DFT results

Task: estimate the r2SCAN result for Ce5Cu19P12 (P31m).
Answer: electronic DOS at the Fermi energy 0.48 per eV per atom

Task: estimate the r2SCAN result for Fe3RhPt2 (P4/mmm).
Answer: calculated Eg (with SOC) 0.00 eV

Task: estimate the r2SCAN result for SrYPd2Ga2 (P-3m1).
Answer: plasma energy 4.97 eV, rms band velocity at the Fermi level 5.87 ×10⁵ m/s, ρ0λ product 12.6 ×10⁻¹⁶ Ω m², minimum plasma frequency 2.89 eV, maximum plasma energy ħω_p 5.74 eV and product of resistivity and electron mean free path along the most favourable axis 9.98 ×10⁻¹⁶ Ω m²

Task: estimate the r2SCAN result for Y8P3NS4 (R-3m).
Answer: mean atoms-in-molecules (AIM) charge on Y 1.81 e, mean atoms-in-molecules (AIM) charge on P -2.03 e, mean atoms-in-molecules (AIM) charge on N -2.05 e and mean atoms-in-molecules (AIM) charge on S -1.58 e

Task: estimate the r2SCAN result for KRa2BiO5 (Immm).
Answer: energy separation ΔE to the next valence band 0.07 eV

Q: What does r²SCAN+U shifted to the HSE06 gap give for CdFe2F6 (P42/mnm)?
A: The calculated absorption edge offset above Eg is 2.66 eV, the photon energy at which the direct absorption coefficient reaches 10 μm⁻¹ is 6.32 eV, the direct absorption coefficient at 589 nm is 0.00 per μm and the ideal solar cell efficiency for a 0.5 μm thick absorber with direct absorption only is 0.4 %.

Task: estimate the r2SCAN result for MnAgZn3 (Cmcm).
Answer: cell volume per atom 14.9 A^3/atom

Q: What does r²SCAN+rVV10 shifted to the HSE06 gap give for KSrP (Pnma)?
A: The static refractive index n(0) is 2.32, the high-frequency dielectric constant is 5.37, the 589 nm refractive index is 2.71, the static electronic birefringence is 0.041, the Δn at 589 nm is 0.040 and the photon energy at which the direct absorption coefficient reaches 1 μm⁻¹ is 2.19 eV.